Simulation summary

Mg₃Li₂Ge₂Se₈ (#81) by the study of doping limits (r²SCAN, against HSE06's band edges) → lowest Fermi level attainable by p-type doping, referenced to the VBM 1.21 eV, n-type Fermi-level limit below EC 0.95 eV, doping limit (lesser of n-type and p-type) 0.95 eV
CsNbO3 (P4mm) by r²SCAN+rVV10 → formation enthalpy -2.7 eV per atom
Mg26SnSe27 (Fm-3m) by HSEsol → mean atomic volume 20 Å3/atom
ZnSc₅Sb₃ (#193) by r²SCAN+rVV10 → magnetic moment 0.3 Bohr magnetons per atom